Calculated properties

crystal, case, functional, remark, result
Ni(acac)2 adsorbed on Ni/Si-terminated NiSi(010) (axes b < a < c), acac: acetylacetonate, RPBE//rev-vdW-DF2, "the same calculation in rev-vdW-DF2 missed its lab check; may include a sideways shift of the top layer, which this method favours", "formation energy (against Ni(s), CH4(g), H2O(g) and H2(g)) 11.16 eV"
H atom in an interstitial position near the boundary between orthorhombic HfO2(100) and amorphous Al2O3, "6.3 Å into the orthorhombic HfO2 from interface 2, bonded to 1 O at charge +1, bonded to 2 Hf at charge -1, Fermi level at the VBM of orthorhombic HfO2, against H2 molecules", HSE, one site in one model; not checked against measurements, formation energy (charge -1) 5.24 eV
single germanium vacancy near the boundary between SiO2 and (001) Si0.75Ge0.25 pseudomorphically strained to silicon, "4.7 Å into the Si0.75Ge0.25 from interface 2, site bonded to 1 Ge + 3 Si, EF at the Si0.75Ge0.25 VBM, vs. Ge", HISS, one site in one model; the defect moves or rebonds away from this site; not converged with the cell's size; not checked against measurements, formation energy (charge -1) 4.68 eV
CH2CH2OH on Cp-precovered Ir(111) (1.9 Cp/nm²), A = 1.61 nm², optB88-vdW//rev-vdW-DF2, the same calculation in rev-vdW-DF2 missed its lab check on clean surfaces; the layer has a lower arrangement that the search missed, "formation energy (against CH4(g), H2O(g) and H2(g)) 1.31 eV"
atomic H adsorbed on Ru(0001) precovered with 3.1 Me-amd per nm², "1.59 nm² cell, Me-amd: N,N'-dimethylacetamidinate", rev-vdW-DF2, this method missed its lab check on clean surfaces, formation energy (against H2(g)) -0.58 eV
an O vacancy near the interface of orthorhombic Hf0.5Zr0.5O2(100) on amorphous Al2O3, "5.9 Å into the orthorhombic Hf0.5Zr0.5O2 from interface 1, at a site bonded to 1 Hf + 2 Zr, Fermi level at the VBM of orthorhombic Hf0.5Zr0.5O2, against O2 molecules", r²SCAN, one site in one model; the defect moves or rebonds away from this site; not checked against measurements, formation energy (charge +2) -0.79 eV
cyclo[CH2CH2CHCHCH] adsorbed on Al/Cu-terminated θ-CuAl2(101), -, optB88-vdW//rev-vdW-DF2, the same calculation in rev-vdW-DF2 missed its lab check, formation energy (against CH4(g) and H2(g)) 4.64 eV
Rh(CH3)(CO)2_ads on rhodium (100), -, RPBE//rev-vdW-DF2, the same calculation in rev-vdW-DF2 missed its lab check, "formation energy (against Rh(s), CH4(g), H2O(g) and H2(g)) 3.79 eV"
oxygen vacancy (V_O) close to the interface between amorphous La2O3 and amorphous SiO2, "3.3 Å deep in a-SiO2 from interface 2, bonded to 2 Si, for EF at the valence band edge of a-La2O3 and O2 molecules as the reservoir", HISS, one site in one model; a nearby site is lower; a lower state of another sort isn't counted; not checked against measurements, formation energy (charge +2) 2.25 eV
CCHCHCC adsorbed on the Al/Ru termination of RuAl(110), -, r2SCAN+rVV10//rev-vdW-DF2, the same calculation in rev-vdW-DF2 missed its lab check; the slab's lower magnetic state isn't used, formation energy (against CH4(g) and H2(g)) 6.20 eV
chlorine substituting for oxygen in amorphous indium gallium zinc oxide (In:Ga:Zn = 1:1:2), "fourfold oxygen site, bonds before substitution 1.94 and 2.00 Å to Zn, 2.12 Å to In and 2.14 Å to Ga, εF at the CBM, ½Cl2 and ½O2 as references", r²SCAN, a learned potential made the glass; not checked against measurements; one site in one model; includes a lasting rearrangement of the glass, formation energy (charge +1) 1.13 eV
SiHI2 adsorbed on the PF3-precovered Si-terminated Mo3Si(110) surface (3.7 PF3/nm²), A = 1.35 nm², optB88-vdW//rev-vdW-DF2, "the same calculation in rev-vdW-DF2 missed its lab check on clean surfaces; the layer rearranges into a higher form than its reference, and a lower one may exist; an adsorbed state may be short-lived", "formation energy (against HI(g), SiH4(g) and H2(g)) -2.58 eV; change in adsorption energy from the clean surface (positive if weaker) 0.74 eV"
interstitial H near the Al2O3/Al0.25Ga0.75N(0001) interface, "5.1 Å into a-Al2O3 from interface 1, Ga-face Al0.25Ga0.75N(0001)/a-Al2O3, bonded to 1 O for q = +1, to 2 Al for q = -1, EF = VBM of Al0.25Ga0.75N, relative to H2 molecules", HSE, "one site in one model; the H stays a proton, with its electrons on the stack's own atoms; not checked against measurements", formation energy (charge 0) 2.24 eV
CNH2 on the Mo/Si-terminated (110) surface of tetragonal MoSi2, -, RPBE//rev-vdW-DF2, the same calculation in rev-vdW-DF2 missed its lab check, "formation energy (against CH4(g), NH3(g) and H2(g)) 1.65 eV"
"interstitial C near SiO2 on the (0001)/(000-1) faces of 4H-SiC, model 3", "0.6 Å into the amorphous SiO2 from interface 2, the C face, (000-1), of 4H-SiC against SiO2, bonded to 1 C + 1 O at charge +2, bonded to 1 C + 1 H + 2 Si at charge -2, Fermi level at the VBM of 4H-SiC, against graphite", HSE, one site in one model; includes a wider rearrangement of the stack; the defect moves or rebonds away from this site; not converged with the cell's size; not checked against measurements, formation energy (charge +1) 2.05 eV
Al(CH3)2 adsorbed on Al-terminated γ-TiAl(110) precovered with 10.2 CH3 per nm², A = 1.37 nm², RPBE//rev-vdW-DF2, "the same calculation in rev-vdW-DF2 missed its lab check on clean surfaces; the surface itself rearranges; a bond is so stretched that an adsorbate may be little more than its pieces; the layer rearranges into a higher form than its reference, and a lower one may exist; an adsorbed state may be short-lived; the layer has a lower arrangement that the search missed; may include a further rebuilding of the surface", "formation energy (against Al(s), CH4(g) and H2(g)) 3.54 eV; change in adsorption energy from the clean surface (positive if weaker) 2.42 eV"
Ni(CH3N(CH3)CH2C(CH3)O) adsorbed on Al-terminated Ni2Al3(10-11), -, optB88-vdW//rev-vdW-DF2, the same calculation in rev-vdW-DF2 missed its lab check, "formation energy (against Ni(s), CH4(g), H2O(g), NH3(g) and H2(g)) 2.21 eV"
Ru(PF3)2 adsorbed on Ru/Si-terminated CsCl-type RuSi(110) precovered with 6.2 P per nm², A = 0.97 nm², RPBE//rev-vdW-DF2, "the same calculation in rev-vdW-DF2 missed its lab check on clean surfaces; the surface itself rearranges; the layer rearranges into a higher form than its reference, and a lower one may exist", "formation energy (against Ru(s), HF(g), PH3(g) and H2(g)) -2.85 eV; change in adsorption energy from the clean surface (positive if weaker) -0.06 eV"
F_i in amorphous InGaZnO4 with a low mass density of 5.24 g/cm³, "site where it relaxes to a fluoride ion in charge state -1, F coordinated to two In atoms at 2.16 and 2.18 Å, EF at the CBM, relative to ½F2", HSE06 (relaxed in HSE06), a learned potential made the glass; not checked against measurements; one site in one model, formation energy (charge -1) -3.38 eV
In-for-As substitution near the interface of HfO2 with In-terminated InAs(001), "8.2 Å into the InAs from interface 1, the upper cation-terminated (001) face of InAs against HfO2, at a site bonded to 4 In, Fermi level at the VBM of InAs, against tetragonal In and grey As", r²SCAN, one site in one model; includes a wider rearrangement of the stack; not checked against measurements, formation energy (charge +3) 2.95 eV
H interstitial close to the Ge(001)/GeO2 interface, "0.3 Å into the amorphous GeO2 from interface 2, bonded to 1 O at charge +1, bonded to 1 O at charge -1, Fermi level at the VBM of Ge, against H2 molecules", HSE, "one site in one model; includes a wider rearrangement of the stack; the H stays a proton, with its electrons on the stack's own atoms; not checked against measurements", formation energy (charge -1) 1.27 eV
silicon vacancy (V_Si) in the vicinity of the Si(001)-HfSiO4 interface, "1.8 Å inside the Si at interface 1, the upper (001) face against HfSiO4, a site bonded to 4 Si, Fermi level at Si VBM, with Si as reservoir", r²SCAN, one site in one model; the defect moves or rebonds away from this site; includes a wider rearrangement of the stack; not checked against measurements, formation energy (charge 0) 2.92 eV
F on O's site in amorphous In-Ga-Zn oxide (In:Ga:Zn = 1:3:6), "mean over sites, Fermi level at the conduction band minimum, against ½F2 and ½O2", HISS, a learned potential made the glass; not checked against measurements, formation energy (charge +1) -0.18 eV
atomic H adsorbed on Al/Ni-terminated NiAl(110) precovered with 1.2 iPr-dad per nm², "1.64 nm² cell, iPr-dad: 1,4-diisopropyl-1,4-diazabutadiene", RPBE//rev-vdW-DF2, the same calculation in rev-vdW-DF2 missed its lab check on clean surfaces, formation energy (against H2(g)) -0.17 eV